Relaxed structures from a DFT study of these cases:
- WF6 adsorbed on a full inhibitor layer of acetic acid (bound by AcOH → C2H3O2* + ½ H2; 7.4 per nm²) on bare W(110)
- the reaction WF6 → WF5* + F* at a full inhibitor layer of acetic acid (bound by AcOH → C2H3O2* + ½ H2; 7.4 per nm²) on bare W(110)
- the reaction [C2H3O2]* + WF6 → F* + [C2H3O2]WF5* at a full inhibitor layer of acetic acid (bound by AcOH → C2H3O2* + ½ H2; 7.4 per nm²) on bare W(110)
- WF6 adsorbed on a full inhibitor layer of acetic acid (bound by AcOH → C2H3O2* + ½ H2; 7.4 per nm²), less one molecule per cell, on bare W(110)
- the reaction WF6 → WF5* + F* at a full inhibitor layer of acetic acid (bound by AcOH → C2H3O2* + ½ H2; 7.4 per nm²), less one molecule per cell, on bare W(110)
- the reaction [C2H3O2]* + WF6 → F* + [C2H3O2]WF5* at a full inhibitor layer of acetic acid (bound by AcOH → C2H3O2* + ½ H2; 7.4 per nm²), less one molecule per cell, on bare W(110)

They can include metastable forms and reference structures, such as a clean host or a free molecule. Learned potentials proposed many of the starting structures, and made any amorphous part.

A slab (C22F6H33O22W85), relaxed in r2SCAN+rVV10 with the first 42 atoms held:
168
Lattice="12.9382 0 0 -5.9863 11.47 0 0 0 27.5" pbc="T T F"
W 3.862 0.273 6
W 11.586 0.819 6
W 6.373 1.365 6
W 1.159 1.912 6
W 8.883 2.458 6
W 3.669 3.004 6
W -1.545 3.55 6
W 6.179 4.096 6
W 0.965 4.643 6
W 8.69 5.189 6
W 3.476 5.735 6
W -1.738 6.281 6
W 5.986 6.827 6
W 0.772 7.374 6
W 8.497 7.92 6
W 3.283 8.466 6
W -1.931 9.012 6
W 5.793 9.558 6
W 0.579 10.104 6
W -4.635 10.651 6
W 3.09 11.197 6
W 0 0 8.235
W 7.724 0.546 8.235
W 2.51 1.092 8.235
W 10.235 1.639 8.235
W 5.021 2.185 8.235
W -0.193 2.731 8.235
W 7.531 3.277 8.235
W 2.317 3.823 8.235
W 10.042 4.37 8.235
W 4.828 4.916 8.235
W -0.386 5.462 8.235
W 7.338 6.008 8.235
W 2.124 6.554 8.235
W -3.09 7.101 8.235
W 4.635 7.647 8.235
W -0.579 8.193 8.235
W 7.145 8.739 8.235
W 1.931 9.285 8.235
W -3.283 9.832 8.235
W 4.441 10.378 8.235
W -0.772 10.924 8.235
W -1.928 9.011 10.447
W 3.855 0.275 10.463
W 11.586 0.813 10.458
W 6.37 1.366 10.48
W 1.159 1.918 10.459
W 8.881 2.455 10.458
W 3.673 3.013 10.47
W -1.553 3.553 10.45
W 6.171 4.092 10.477
W 0.974 4.64 10.463
W 8.68 5.191 10.457
W 3.482 5.731 10.47
W -1.728 6.285 10.454
W 5.977 6.823 10.474
W 0.777 7.37 10.477
W 8.5 7.919 10.454
W 3.282 8.463 10.466
W 5.797 9.563 10.473
W 0.579 10.106 10.458
W -4.628 10.651 10.458
W 3.089 11.195 10.452
W -0.213 2.736 12.633
W 10.037 4.367 12.64
W -0.758 10.889 12.649
W 12.924 0.024 12.662
W 7.724 0.524 12.681
W 2.527 1.078 12.669
W 10.193 1.658 12.663
W 5.023 2.179 12.693
W 7.512 3.267 12.674
W 2.293 3.83 12.692
W -0.396 5.473 12.657
W 7.362 5.98 12.66
W 2.141 6.545 12.686
W -3.091 7.12 12.651
W 4.667 7.655 12.675
W -0.58 8.185 12.681
W 7.155 8.764 12.654
W 1.97 9.262 12.658
W -3.293 9.826 12.677
W 4.441 10.404 12.678
W 4.811 4.927 12.789
O 12.707 0.012 14.722
O 7.493 0.253 14.746
O 2.525 0.816 14.739
O 10.155 1.945 14.729
O -0.112 2.845 14.696
O 7.331 3.111 14.734
O 1.963 3.627 14.734
O 9.977 4.159 14.702
O 4.805 4.989 14.742
O -0.424 5.683 14.718
O 7.662 6.074 14.696
O -3.254 6.98 14.698
O 6.968 8.686 14.71
O 2.049 9.03 14.714
O -3.272 10.067 14.729
O 4.649 10.673 14.739
O -0.558 10.897 14.698
O 5.281 2.25 14.767
O 2.251 6.821 14.769
O 4.912 7.849 14.754
O -0.617 7.9 14.751
C 10.01 3.054 15.324
C 0.919 3.221 15.325
C 8.669 6.523 15.312
C -0.576 6.778 15.338
C 2.266 7.953 15.345
C 5.936 8.305 15.349
C -3.339 11.174 15.338
C 0.512 11.18 15.319
C 5.64 11.204 15.328
C 6.331 2.648 15.364
C 4.853 5.086 16.05
H 2.781 5.07 16.434
H 3.538 3.501 16.531
O 5.804 5.55 16.653
C 11.527 0.093 16.771
H 11.672 1.168 16.846
C 9.851 3.092 16.806
C 0.877 3.155 16.818
C 3.669 4.551 16.786
C 8.698 6.551 16.801
C -0.686 6.708 16.825
C 2.555 8.046 16.807
C 5.94 8.442 16.831
H 0.34 9.752 16.839
C 0.574 10.813 16.76
C -3.285 11.173 16.829
C 6.424 2.552 16.851
H 9.009 3.738 17.049
H 2.986 9.019 17.025
H 7.24 1.881 17.119
H -0.101 2.819 17.146
H -1.396 5.928 17.091
H 3.235 7.255 17.113
H 8.918 7.569 17.127
H 3.28 0.557 17.181
H 9.685 2.104 17.222
H 1.636 2.46 17.177
H 9.515 5.921 17.15
H 7.758 6.203 17.212
H 0.277 6.414 17.248
H -0.997 7.661 17.248
H 6.868 8.901 17.16
H 5.096 9.043 17.156
H -2.852 10.244 17.193
H 1.553 11.015 17.179
H -4.3 11.272 17.223
H 4.57 11.298 17.18
H 5.493 2.186 17.275
H 6.648 3.534 17.265
H 10.742 3.534 17.26
H 1.092 4.128 17.257
H 5.831 7.46 17.286
H 6.329 11.084 17.35
H -0.187 11.349 17.327
H 1.641 7.965 17.396
H 3.815 4.682 17.857
F 8.825 0.533 18.814
F 4.144 9.773 19.261
F 1.54 9.816 19.513
W 2.941 10.802 20.268
F 10.349 0.318 20.942
F 7.703 0.376 21.189
F 3.055 9.6 21.673

A slab (C22F6H33O22W85), relaxed in r2SCAN+rVV10 with the first 42 atoms held:
168
Lattice="12.9382 0 0 -5.9863 11.47 0 0 0 27.5" pbc="T T F"
W 3.862 0.273 6
W 11.586 0.819 6
W 6.373 1.365 6
W 1.159 1.912 6
W 8.883 2.458 6
W 3.669 3.004 6
W -1.545 3.55 6
W 6.179 4.096 6
W 0.965 4.643 6
W 8.69 5.189 6
W 3.476 5.735 6
W -1.738 6.281 6
W 5.986 6.827 6
W 0.772 7.374 6
W 8.497 7.92 6
W 3.283 8.466 6
W -1.931 9.012 6
W 5.793 9.558 6
W 0.579 10.104 6
W -4.635 10.651 6
W 3.09 11.197 6
W 0 0 8.235
W 7.724 0.546 8.235
W 2.51 1.092 8.235
W 10.235 1.639 8.235
W 5.021 2.185 8.235
W -0.193 2.731 8.235
W 7.531 3.277 8.235
W 2.317 3.823 8.235
W 10.042 4.37 8.235
W 4.828 4.916 8.235
W -0.386 5.462 8.235
W 7.338 6.008 8.235
W 2.124 6.554 8.235
W -3.09 7.101 8.235
W 4.635 7.647 8.235
W -0.579 8.193 8.235
W 7.145 8.739 8.235
W 1.931 9.285 8.235
W -3.283 9.832 8.235
W 4.441 10.378 8.235
W -0.772 10.924 8.235
W -1.553 3.552 10.449
W -1.928 9.012 10.447
W 3.856 0.275 10.464
W 11.586 0.813 10.458
W 6.37 1.365 10.481
W 1.159 1.918 10.459
W 8.881 2.455 10.458
W 3.674 3.013 10.47
W 6.171 4.091 10.477
W 0.974 4.64 10.463
W 8.68 5.192 10.457
W 3.482 5.731 10.469
W -1.728 6.286 10.454
W 5.976 6.823 10.474
W 0.777 7.371 10.477
W 8.5 7.92 10.454
W 3.282 8.463 10.466
W 5.796 9.563 10.473
W 0.578 10.107 10.459
W -4.628 10.652 10.459
W 3.088 11.195 10.453
W -0.212 2.736 12.633
W 10.038 4.369 12.637
W 12.923 0.025 12.662
W 7.726 0.522 12.683
W 2.528 1.08 12.669
W 10.194 1.659 12.664
W 5.025 2.179 12.694
W 7.513 3.268 12.672
W 2.294 3.83 12.691
W -0.397 5.473 12.656
W 7.362 5.98 12.66
W 2.141 6.544 12.683
W -3.092 7.121 12.651
W 4.666 7.655 12.676
W -0.581 8.186 12.681
W 7.153 8.764 12.656
W 1.969 9.26 12.661
W -3.292 9.826 12.678
W 4.44 10.404 12.678
W -0.757 10.89 12.653
W 4.812 4.928 12.788
O 12.707 0.013 14.722
O 2.516 0.821 14.737
O 10.16 1.953 14.73
O -0.11 2.846 14.697
O 7.338 3.115 14.73
O 1.963 3.631 14.731
O 9.982 4.167 14.696
O 4.81 4.989 14.739
O -0.428 5.682 14.718
O 7.661 6.072 14.696
O -3.257 6.983 14.699
O 6.962 8.685 14.713
O 2.044 9.019 14.717
O -3.28 10.072 14.733
O 4.649 10.677 14.738
O -0.556 10.896 14.703
O 7.497 0.247 14.753
O 5.29 2.248 14.771
O 2.249 6.808 14.765
O 4.906 7.85 14.753
O -0.622 7.899 14.751
C 10.021 3.065 15.321
C 0.922 3.225 15.325
C 8.665 6.527 15.312
C -0.587 6.777 15.338
C 2.257 7.938 15.345
C -3.36 11.179 15.34
C 0.515 11.174 15.324
C 5.64 11.208 15.328
C 6.34 2.65 15.363
C 5.928 8.307 15.35
C 4.861 5.073 16.048
H 3.58 3.443 16.475
H 2.8 5.003 16.478
O 5.792 5.574 16.651
C 11.523 0.101 16.769
H 11.67 1.176 16.842
C 6.444 2.557 16.85
C 9.886 3.114 16.805
C 0.878 3.177 16.819
C 3.703 4.48 16.782
C 8.687 6.567 16.801
C -0.715 6.708 16.823
C 2.533 8.024 16.808
C 5.924 8.453 16.832
H 0.29 9.75 16.839
C 0.571 10.8 16.765
C -3.329 11.19 16.831
H 3.03 8.965 17.024
H 7.256 1.879 17.112
H 9.063 3.779 17.059
H -1.394 5.898 17.082
H 3.147 7.189 17.136
H 8.899 7.591 17.116
H 5.093 9.078 17.144
H 1.675 0.012 17.208
H 3.376 0.466 17.175
H 9.706 2.132 17.228
H 1.713 2.592 17.203
H -0.056 2.738 17.151
H 10.796 3.536 17.239
H 0.968 4.182 17.232
H 9.506 5.948 17.161
H 7.747 6.22 17.211
H -1.074 7.649 17.234
H 6.86 8.894 17.166
H -3.065 10.209 17.219
H 1.559 10.963 17.183
H 4.561 11.312 17.17
H 5.514 2.201 17.285
H 6.684 3.537 17.259
H 0.253 6.461 17.263
H 5.787 7.478 17.294
H -0.164 11.367 17.337
H 1.604 8.022 17.381
H 6.319 11.093 17.355
H 3.87 4.562 17.854
F 8.768 0.707 18.714
F 3.909 9.832 19.13
F 1.524 10.331 20.074
F 10.844 0.51 20.287
W 3.187 11.156 20.25
F 8.443 1.019 21.312
F 3.595 10.139 21.743

A slab (C22F6H33O22W85, net moment 0.6 μB), relaxed in r2SCAN+rVV10 with the first 42 atoms held:
168
Lattice="12.9382 0 0 -5.9863 11.47 0 0 0 27.5" pbc="T T F"
W 3.862 0.273 6
W 11.586 0.819 6
W 6.373 1.365 6
W 1.159 1.912 6
W 8.883 2.458 6
W 3.669 3.004 6
W -1.545 3.55 6
W 6.179 4.096 6
W 0.965 4.643 6
W 8.69 5.189 6
W 3.476 5.735 6
W -1.738 6.281 6
W 5.986 6.827 6
W 0.772 7.374 6
W 8.497 7.92 6
W 3.283 8.466 6
W -1.931 9.012 6
W 5.793 9.558 6
W 0.579 10.104 6
W -4.635 10.651 6
W 3.09 11.197 6
W 0 0 8.235
W 7.724 0.546 8.235
W 2.51 1.092 8.235
W 10.235 1.639 8.235
W 5.021 2.185 8.235
W -0.193 2.731 8.235
W 7.531 3.277 8.235
W 2.317 3.823 8.235
W 10.042 4.37 8.235
W 4.828 4.916 8.235
W -0.386 5.462 8.235
W 7.338 6.008 8.235
W 2.124 6.554 8.235
W -3.09 7.101 8.235
W 4.635 7.647 8.235
W -0.579 8.193 8.235
W 7.145 8.739 8.235
W 1.931 9.285 8.235
W -3.283 9.832 8.235
W 4.441 10.378 8.235
W -0.772 10.924 8.235
W -1.553 3.552 10.45
W -1.928 9.011 10.446
W 3.855 0.275 10.463
W 11.586 0.813 10.457
W 6.37 1.365 10.48
W 1.159 1.918 10.459
W 8.881 2.455 10.458
W 3.673 3.014 10.47
W 6.172 4.092 10.476
W 0.974 4.641 10.464
W 8.68 5.191 10.457
W 3.482 5.731 10.469
W -1.728 6.285 10.454
W 5.976 6.823 10.475
W 0.777 7.37 10.477
W 8.5 7.919 10.454
W 3.282 8.463 10.466
W 5.796 9.563 10.473
W 0.578 10.106 10.458
W -4.628 10.652 10.458
W 3.089 11.195 10.452
W -0.212 2.736 12.634
W 10.038 4.368 12.641
W -0.758 10.889 12.649
W 12.923 0.025 12.663
W 7.725 0.523 12.681
W 2.527 1.079 12.669
W 10.194 1.659 12.664
W 5.024 2.18 12.693
W 7.512 3.268 12.674
W 2.293 3.832 12.692
W -0.398 5.473 12.657
W 7.362 5.979 12.66
W 2.142 6.545 12.686
W -3.092 7.12 12.651
W 4.667 7.655 12.676
W -0.581 8.186 12.682
W 7.155 8.764 12.655
W 1.97 9.261 12.66
W -3.292 9.826 12.678
W 4.44 10.404 12.679
W 4.811 4.928 12.791
O 12.708 0.013 14.72
O 7.492 0.25 14.743
O 2.523 0.819 14.737
O 10.156 1.947 14.726
O -0.112 2.848 14.695
O 7.333 3.112 14.732
O 1.961 3.634 14.733
O 9.978 4.16 14.702
O 4.806 4.987 14.738
O -0.425 5.684 14.718
O 7.662 6.072 14.695
O -3.256 6.982 14.697
O -0.619 7.9 14.749
O 6.967 8.685 14.709
O 2.049 9.026 14.715
O -3.274 10.07 14.729
O 4.65 10.677 14.737
O -0.56 10.899 14.696
O 5.286 2.248 14.767
O 2.253 6.816 14.768
O 4.911 7.85 14.751
C 10.009 3.055 15.324
C 0.919 3.228 15.325
C 8.667 6.525 15.312
C -0.579 6.779 15.339
C 2.265 7.948 15.347
C 5.933 8.307 15.348
C -3.344 11.177 15.338
C 0.51 11.18 15.319
C 5.64 11.211 15.328
C 6.334 2.647 15.364
C 4.858 5.078 16.049
H 3.557 3.466 16.49
H 2.799 5.037 16.475
O 5.797 5.571 16.646
C 11.524 0.108 16.767
H 11.692 1.179 16.838
C 9.849 3.088 16.806
C 0.874 3.171 16.818
C 3.694 4.505 16.786
C 8.694 6.56 16.801
C -0.693 6.711 16.825
C 2.549 8.04 16.808
C 5.931 8.454 16.829
H 0.35 9.753 16.839
C 0.569 10.817 16.759
C -3.297 11.178 16.83
C 6.429 2.553 16.851
H 3.007 9 17.027
H 7.245 1.882 17.121
H -0.098 2.821 17.148
H 9.029 3.759 17.053
H -1.398 5.925 17.09
H 3.202 7.23 17.125
H 8.923 7.578 17.122
H 5.101 9.079 17.143
H 3.279 0.555 17.182
H 9.651 2.102 17.214
H 1.645 2.495 17.186
H 1.069 4.152 17.249
H 9.504 5.924 17.155
H 7.751 6.224 17.213
H -1.011 7.662 17.245
H 6.867 8.894 17.161
H -2.879 10.244 17.198
H 1.541 11.034 17.186
H -4.312 11.293 17.218
H 4.56 11.335 17.172
H 5.499 2.188 17.278
H 6.656 3.535 17.264
H 10.754 3.495 17.266
H 0.271 6.426 17.252
H 5.794 7.481 17.294
H -0.204 11.341 17.32
H 1.629 7.993 17.393
H 6.311 11.085 17.354
H 3.86 4.595 17.858
F 8.793 0.58 18.742
F 4.147 9.803 19.174
F 1.531 9.84 19.52
W 2.96 10.839 20.206
F 10.409 0.356 20.785
F 7.718 0.398 21.14
F 3.14 9.63 21.612

A slab (C22F6H33O22W85), relaxed in r2SCAN+rVV10 with the first 42 atoms held:
168
Lattice="12.9382 0 0 -5.9863 11.47 0 0 0 27.5" pbc="T T F"
W 3.862 0.273 6
W 11.586 0.819 6
W 6.373 1.365 6
W 1.159 1.912 6
W 8.883 2.458 6
W 3.669 3.004 6
W -1.545 3.55 6
W 6.179 4.096 6
W 0.965 4.643 6
W 8.69 5.189 6
W 3.476 5.735 6
W -1.738 6.281 6
W 5.986 6.827 6
W 0.772 7.374 6
W 8.497 7.92 6
W 3.283 8.466 6
W -1.931 9.012 6
W 5.793 9.558 6
W 0.579 10.104 6
W -4.635 10.651 6
W 3.09 11.197 6
W 0 0 8.235
W 7.724 0.546 8.235
W 2.51 1.092 8.235
W 10.235 1.639 8.235
W 5.021 2.185 8.235
W -0.193 2.731 8.235
W 7.531 3.277 8.235
W 2.317 3.823 8.235
W 10.042 4.37 8.235
W 4.828 4.916 8.235
W -0.386 5.462 8.235
W 7.338 6.008 8.235
W 2.124 6.554 8.235
W -3.09 7.101 8.235
W 4.635 7.647 8.235
W -0.579 8.193 8.235
W 7.145 8.739 8.235
W 1.931 9.285 8.235
W -3.283 9.832 8.235
W 4.441 10.378 8.235
W -0.772 10.924 8.235
W -1.559 3.552 10.44
W 3.089 11.193 10.446
W 3.858 0.268 10.47
W 11.589 0.812 10.452
W 6.367 1.36 10.48
W 1.161 1.913 10.457
W 8.878 2.454 10.454
W 3.669 3.006 10.473
W 6.171 4.09 10.472
W 0.971 4.642 10.454
W 8.679 5.191 10.455
W 3.483 5.734 10.464
W -1.734 6.291 10.453
W 5.977 6.824 10.469
W 0.773 7.376 10.476
W 8.507 7.925 10.465
W 3.284 8.464 10.464
W -1.93 9.018 10.468
W 5.801 9.563 10.47
W 0.574 10.104 10.468
W -4.616 10.658 10.47
W 10.199 1.654 12.647
W -0.221 2.735 12.616
W 10.033 4.357 12.636
W -0.402 5.465 12.627
W 7.35 5.974 12.64
W -0.008 0.029 12.659
W 7.73 0.522 12.669
W 5.026 2.175 12.675
W 7.508 3.265 12.672
W 2.276 3.859 12.672
W 2.146 6.555 12.673
W -3.089 7.11 12.659
W 4.677 7.657 12.674
W -0.572 8.175 12.699
W 7.163 8.758 12.652
W 1.978 9.26 12.66
W -3.278 9.847 12.74
W 4.446 10.398 12.67
W -0.753 10.876 12.692
W 2.513 1.104 12.753
W 4.806 4.935 12.782
F 2.499 1.195 14.649
O -0.118 2.852 14.648
O 12.698 0.031 14.709
O 7.551 0.282 14.729
O 10.154 1.912 14.71
O 5.262 2.248 14.742
O 7.31 3.11 14.736
O 1.909 3.749 14.715
O 9.966 4.124 14.705
O 4.805 4.993 14.727
O -0.389 5.607 14.686
O 7.609 6.009 14.674
O -3.29 6.865 14.706
O 6.998 8.671 14.71
O 2.088 9.026 14.725
O 4.652 10.662 14.724
O 2.281 6.814 14.755
O -0.521 7.822 14.773
O 4.932 7.862 14.758
O -3.407 10.05 14.804
O -0.483 10.877 14.76
C 9.992 3.013 15.314
C 0.884 3.29 15.293
C 8.631 6.387 15.306
C -0.447 6.69 15.336
C 2.313 7.942 15.339
C 0.599 11.199 15.34
C 5.635 11.216 15.311
C 6.296 2.654 15.352
C 5.959 8.314 15.35
C 4.834 5.099 16.037
C -3.213 10.044 16.031
H -2.451 8.097 16.077
H 3.536 3.463 16.438
H 2.794 5.043 16.488
O 5.742 5.643 16.64
C 11.512 0.104 16.75
C -2.406 8.988 16.683
H -1.377 9.342 16.681
H 11.686 1.174 16.843
C 6.345 2.576 16.844
C 9.796 3.018 16.793
C 0.762 3.189 16.772
C 3.688 4.488 16.764
C 8.646 6.304 16.794
C -0.408 6.556 16.826
C 2.641 8.001 16.796
C 5.98 8.478 16.833
C 0.747 10.878 16.789
O -3.685 10.988 16.808
H 0.663 9.798 16.904
H 0.755 2.129 17.017
H 8.978 3.689 17.04
H 3.404 7.263 17.032
H 2.991 9 17.044
H 7.19 1.957 17.139
H -0.203 3.597 17.07
H 7.871 5.627 17.135
H -1.27 5.97 17.149
H 0.48 5.987 17.103
H 9.63 6.006 17.144
H 6.886 8.997 17.136
H 4.543 11.32 17.14
H 9.583 2.018 17.158
H 5.421 2.163 17.24
H 8.433 7.29 17.212
H 5.11 9.043 17.156
H 1.72 11.199 17.155
H 10.694 3.391 17.292
H 6.506 3.571 17.257
H 1.558 3.665 17.325
H -0.417 7.513 17.336
H 5.934 7.5 17.305
H 6.301 11.084 17.33
H 1.764 7.787 17.406
H -0.052 11.327 17.375
H -2.715 8.805 17.708
H 3.868 4.536 17.836
F 3.084 1.74 18.207
W 2.441 0.051 18.687
F 0.72 0.781 18.737
F -1.791 10.859 18.722
F -4.22 9.827 19.136
F 2.649 0.414 20.505

A slab (C22F6H33O22W85, net moment 0.9 μB), relaxed in r2SCAN+rVV10 with the first 42 atoms held:
168
Lattice="12.9382 0 0 -5.9863 11.47 0 0 0 27.5" pbc="T T F"
W 3.862 0.273 6
W 11.586 0.819 6
W 6.373 1.365 6
W 1.159 1.912 6
W 8.883 2.458 6
W 3.669 3.004 6
W -1.545 3.55 6
W 6.179 4.096 6
W 0.965 4.643 6
W 8.69 5.189 6
W 3.476 5.735 6
W -1.738 6.281 6
W 5.986 6.827 6
W 0.772 7.374 6
W 8.497 7.92 6
W 3.283 8.466 6
W -1.931 9.012 6
W 5.793 9.558 6
W 0.579 10.104 6
W -4.635 10.651 6
W 3.09 11.197 6
W 0 0 8.235
W 7.724 0.546 8.235
W 2.51 1.092 8.235
W 10.235 1.639 8.235
W 5.021 2.185 8.235
W -0.193 2.731 8.235
W 7.531 3.277 8.235
W 2.317 3.823 8.235
W 10.042 4.37 8.235
W 4.828 4.916 8.235
W -0.386 5.462 8.235
W 7.338 6.008 8.235
W 2.124 6.554 8.235
W -3.09 7.101 8.235
W 4.635 7.647 8.235
W -0.579 8.193 8.235
W 7.145 8.739 8.235
W 1.931 9.285 8.235
W -3.283 9.832 8.235
W 4.441 10.378 8.235
W -0.772 10.924 8.235
W -1.559 3.552 10.44
W 3.089 11.192 10.447
W 3.857 0.267 10.47
W 11.589 0.812 10.452
W 6.368 1.36 10.479
W 1.161 1.912 10.456
W 8.878 2.454 10.454
W 3.668 3.006 10.473
W 6.171 4.09 10.471
W 0.971 4.641 10.454
W 8.68 5.19 10.455
W 3.483 5.734 10.464
W -1.733 6.291 10.453
W 5.977 6.824 10.468
W 0.774 7.376 10.476
W 8.507 7.926 10.465
W 3.284 8.464 10.464
W -1.93 9.018 10.468
W 5.801 9.563 10.47
W 0.574 10.104 10.468
W -4.616 10.658 10.47
W 10.199 1.654 12.648
W -0.221 2.734 12.617
W 10.033 4.357 12.636
W -0.402 5.465 12.628
W 7.349 5.972 12.64
W 7.162 8.758 12.65
W -0.007 0.03 12.659
W 7.73 0.522 12.669
W 5.027 2.175 12.673
W 7.509 3.265 12.672
W 2.276 3.858 12.67
W 2.145 6.555 12.674
W -3.09 7.11 12.657
W 4.675 7.657 12.674
W -0.572 8.175 12.699
W 1.977 9.26 12.661
W 4.446 10.399 12.672
W -0.753 10.875 12.691
W 2.514 1.101 12.752
W 4.806 4.935 12.782
W -3.277 9.846 12.754
F 2.506 1.196 14.645
O -0.116 2.853 14.645
O 12.702 0.033 14.703
O 7.548 0.283 14.729
O 10.156 1.913 14.709
O 5.262 2.249 14.738
O 7.31 3.111 14.734
O 1.911 3.749 14.712
O 9.967 4.125 14.704
O 4.802 4.993 14.724
O -0.39 5.608 14.684
O 7.607 6.009 14.671
O -3.291 6.864 14.702
O 6.997 8.671 14.705
O 2.087 9.026 14.724
O 4.657 10.665 14.725
O 2.281 6.814 14.754
O -0.522 7.822 14.77
O 4.931 7.865 14.756
O -3.406 10.034 14.801
O -0.484 10.878 14.755
C 9.993 3.014 15.313
C 0.887 3.29 15.293
C 8.63 6.388 15.303
C -0.45 6.69 15.336
C 2.312 7.942 15.339
C 5.959 8.316 15.348
C 0.596 11.199 15.339
C 5.641 11.219 15.311
C 6.295 2.654 15.351
C 4.834 5.099 16.035
C -3.225 10.05 16.041
H -2.461 8.099 16.081
H 3.539 3.456 16.431
H 2.799 5.037 16.503
O 5.738 5.653 16.634
C 11.526 0.111 16.748
C -2.413 8.99 16.686
H -1.385 9.347 16.672
H 11.692 1.182 16.836
C 6.342 2.576 16.841
C 9.798 3.018 16.793
C 0.766 3.186 16.77
C 3.695 4.478 16.765
C 8.643 6.308 16.791
C -0.413 6.558 16.825
C 2.639 8.002 16.795
C 5.98 8.486 16.829
C 0.737 10.88 16.788
O -3.714 10.977 16.792
H 0.661 9.799 16.901
H 0.77 2.126 17.016
H 8.982 3.691 17.04
H 3.403 7.265 17.032
H 2.987 9.001 17.044
H 7.188 1.96 17.138
H -0.202 3.585 17.069
H 7.87 5.63 17.133
H -1.275 5.972 17.146
H 0.475 5.988 17.104
H 9.628 6.014 17.144
H 6.887 9.004 17.131
H 5.112 9.055 17.149
H 4.563 11.32 17.149
H 9.583 2.018 17.156
H 5.419 2.161 17.238
H 8.428 7.294 17.207
H 1.705 11.207 17.161
H 10.697 3.388 17.292
H 6.501 3.571 17.256
H 1.559 3.667 17.323
H -0.424 7.515 17.334
H 5.93 7.511 17.306
H 6.328 11.104 17.324
H 1.763 7.785 17.405
H -0.071 11.317 17.371
H -2.71 8.811 17.714
H 3.883 4.515 17.837
F 3.062 1.744 18.208
W 2.437 0.054 18.718
F -1.788 10.845 18.72
F 0.72 0.823 18.755
F -4.198 9.81 19.132
F 2.643 0.383 20.549
